Computed values

amorphous In-Ga-Zn oxide (In:Ga:Zn = 2:2:1), O atom (neighbours In at 2.09 Å (which has 5 O), In at 2.11 Å (5 O), Ga at 2.14 Å (5 O), In at 2.19 Å (6 O); 3.52 Å from the defect) at interstitial H (charge -1; as H on metal; nearest metals In at 1.9 Å, In at 2.0 Å, Zn at 2.5 Å, Ga at 2.7 Å and Zn at 3.1 Å) by HSE06 ΔSCF on r²SCAN geometries (remark: not checked against measurements; a learned potential made the glass; usually not the lowest form at this charge; includes a lasting rearrangement of the glass; without the cell's charged background, about 0.2 eV higher per unit of positive charge) → core-level O 1s binding-energy shift (relative to its element's mean in the defect-free film) 0.07 eV
orthorhombic palladium monosilicide (PdSi) (No. 62), randomly placed Pd atoms on Si sites, 12% of Si sites, equivalent to 6.2 per 100 total lattice sites by LDA on PBEsol geometries (remark: a cell changed shape, which a film might not allow) → density of states at the Fermi level 0.29 states/(eV atom)
amorphous SiO2 surface bearing 4.1 OH groups per nm², HfCl4 adsorbed on a full inhibitor layer of 2,2,6,6-tetramethyl-3,5-heptanedione (enol) (bound by Hthd + OH* → C11H19O2* + H2O; 1.4 per nm²), less one molecule per cell,, 1.45 nm² supercell by transition-state theory on optB88-vdW//r²SCAN+rVV10 (remark: not checked against measurements; one patch of a glass that a learned potential made; the slab has a lower form; with estimated vibrations) → Arrhenius activation energy of molecular desorption (250 °C) 1.48 eV, log10 of the rate constant of molecular desorption in s⁻¹ (150 °C) 0.0, log10 of the rate constant of molecular desorption in s⁻¹ (250 °C) 3.4, log10 of the rate constant of molecular desorption in s⁻¹ (350 °C) 5.7
HfZrO4 (Pc), Ga on Hf's site, polar orthorhombic phase, Hf and Zr in alternate (001) planes, charge -2, spin 1/2, about C1 symmetry, nucleus: O with 1 Ga at 1.99 Å and 2 Zr at 2.01 to 2.13 Å, 1.99 Å from the atom with the most spin by hybrid DFT (HSE06) (remark: this charge is never the stable one) → net p spin on the atom (in its PAW sphere) 0.022 electrons
P21/c monoclinic phase of ZrO2 with Si dopants occupying 6.25% of cation sites, Zr30Si2O64 SQS supercell, one configuration, matched to the polar phase's (111) plane at -1% biaxial strain, own lowest-energy orientation by r²SCAN+rVV10 (remark: the monoclinic phase is strongly distorted) → effective coordination number of Si 4.0, mean bond length of Si 1.669 Å, effective coordination number of Zr 6.2, mean bond length of Zr 2.124 Å, effective coordination number of O 2.9, mean bond length of O 2.072 Å
loss of one H atom from adsorbed COH to the surface, forming CO* and H*, on Si-terminated NbSi2(10-12) by harmonic transition-state theory on rev-vdW-DF2 (remark: this method missed its lab check on barriers) → log10 of the forward rate constant in s⁻¹ (200 °C) 9.9, log10 of the forward rate constant in s⁻¹ (300 °C) 10.4, log10 of the forward rate constant in s⁻¹ (400 °C) 10.7, log10 of the backward rate constant in s⁻¹ (300 °C, per site at unit coverages) 0.6
originally adsorbate-free (101) facet of anatase TiO2 after an uptake of 5.2 HCl per nm², 1.16 nm² surface cell by r²SCAN+rVV10 → mean Bader charge (added Cl bonded to 1 Ti) -0.58 e, mean Cl-Ti bond length (added Cl bonded to 1 Ti) 2.275 Å
bare (111)-oriented rhodium surface, Cl atom (bonded to 3 Rh of the surface) of reacted SiMe2Cl2 (split into C2H6ClSi (on Rh) and Cl (on Rh)), surface concentration Γ = 1.01 nm⁻² by PBEsol ΔSCF on r²SCAN+rVV10 geometries (remark: its lab check passed, but had no case like this; other products may be lower) → core-level Cl 2p3/2 binding energy (from the Fermi level, calibrated to one measured line) 198.78 eV